1. C27H24FeN2 [P1]: r²SCAN+rVV10 shifted to the HSE06 gap refractive index in the long-wavelength limit 1.83, high-frequency dielectric constant 3.34, 589 nm refractive index 1.88, long-wavelength birefringence 0.182, birefringence at 589 nm 0.210, Abbe's number 21
2. As4Ca2Li4Th [Immm]: r²SCAN shifted to the HSE06 gap refractive index in the long-wavelength limit 3.25, high-frequency dielectric constant 10.5, 589 nm refractive index 3.71, long-wavelength birefringence 0.294, birefringence at 589 nm 0.406, photon energy at which the direct absorption coefficient reaches 1 μm⁻¹ 0.99 eV